DFT results

We ran r²SCAN on a (611)-oriented surface of GaCu2YSr2O7 (Ima2) (remark: may be polar) and found that its surface energy is 1.15 J/m². When a (110)-oriented surface of GeTe2 (Ibam) is calculated with r²SCAN+rVV10, the surface energy is 0.16 J/m². We ran r²SCAN on a (20-21)-oriented surface of CaAl2Si2-type Mg2BaAs2 and found that its surface energy is 0.64 J/m². We ran r²SCAN on the (20-25) surface of Mo6Fe7 (R-3m) and found that its surface energy is 2.75 J/m². When the (100) surface of Hf3Cr2Ga6 (Pmmn) is calculated with r²SCAN, the surface energy is 1.74 J/m². We ran r²SCAN on a (001)-oriented surface of SnAu2Pd5 (I4/mmm) and found that its surface energy is 1.52 J/m². When the (101) surface of Ni4Ir (I4/m) is calculated with r²SCAN, the surface energy is 2.50 J/m². We ran r²SCAN on a (321)-oriented surface of Cr2B (I4/mcm) (no spin) and found that its surface energy is 3.90 J/m². We ran r²SCAN on a (102)-oriented surface of ordered Mg0.5Hg0.5SiAs2 (I-4) and found that its surface energy is 0.66 J/m². When the (11-22) surface of C36 NbZn2 (P63/mmc) is calculated with r²SCAN, the surface energy is 2.16 J/m². When a (100)-oriented surface of sodalite-type Al6Ca4O12Te is calculated with r²SCAN, the surface energy is 1.66 J/m². We ran r²SCAN on a (105)-oriented surface of PtCaGe2 (Immm) and found that its surface energy is 0.89 J/m². When a (110)-oriented surface of half-Heusler ZnLiN is calculated with r²SCAN, the surface energy is 1.17 J/m². We ran r²SCAN on the (110) surface of cubic spinel Zn2GeO4 (Fd-3m) and found that its surface energy is 1.21 J/m². We ran r²SCAN on the (001) surface of Cs2Li3GaO4 (Ibam) (remark: may be polar) and found that its surface energy is 1.48 J/m². We ran r²SCAN on a (001)-oriented surface of AuNb (P4/nmm) and found that its surface energy is 1.65 J/m². We ran r²SCAN on a (112)-oriented surface of PtFe8 (I4/mmm) and found that its surface energy is 2.46 J/m². We ran r²SCAN on a (10-11)-oriented surface of Be8Ru3Ti (P3m1) and found that its surface energy is 2.89 J/m². When a (010)-oriented surface of Ga3Ru2Ca (Cmcm) is calculated with r²SCAN, the surface energy is 1.23 J/m². We ran r²SCAN on a (001)-oriented surface of Ga3Ti10Sb3 (Fmm2) and found that its surface energy is 1.57 J/m². We ran r²SCAN on a (113)-oriented surface of Al2Fe3Si4 (Cmcm) (no spin) and found that its surface energy is 1.92 J/m². We ran r²SCAN+rVV10 on a (11-22)-oriented surface of ordered Sr0.5Ca0.5P (P-62m) (remark: may be polar) and found that its surface energy is 0.99 J/m². When a (001)-oriented surface of ZnTiZrN (Cmcm) is calculated with r²SCAN, the surface energy is 1.85 J/m². We ran r²SCAN on the (310) surface of ZrMoO4 (Cmmm) and found that its surface energy is 1.22 J/m². We ran r²SCAN+rVV10 on a (110)-oriented surface of TaK3Te4 (I-43m) and found that its surface energy is 0.28 J/m². When the (10-11) surface of V2GaN (P63/mmc) is calculated with r²SCAN, the surface energy is 1.79 J/m². We ran r²SCAN on a (20-21)-oriented surface of AgLiI2 (P3m1) and found that its surface energy is 0.16 J/m². We ran r²SCAN on the (112) surface of Be2TeSe (P-4m2) and found that its surface energy is 0.44 J/m². We ran r²SCAN on a (112)-oriented surface of Ta5Ge3 (I4/mcm) and found that its surface energy is 1.96 J/m². We ran r²SCAN on a (105)-oriented surface of Ir2ScB2 (I4/mmm) and found that its surface energy is 2.09 J/m². We ran PBEsol on a (310)-oriented surface of V5Ti (C2/m) and found that its surface energy is 2.50 J/m². When the (100) surface of Cs2TlAgF6 (Fm-3m) is calculated with r²SCAN+rVV10, the surface energy is 0.47 J/m².